Within SCAN, SnSi2Ge (Cm) (remark: doubtful: it includes the strain energy of another functional's geometry) is found to have a mixing energy relative to SnSi₃ and SnGe₃ in the Cm structure of 14.22 meV per atom.
Within SCAN, Sn₂Si₃Ge₃ (Cm) (remark: doubtful: it includes the strain energy of another functional's geometry) is found to have a mixing energy relative to SnSi₃ and SnGe₃ in the Cm structure of -5.454 meV per atom.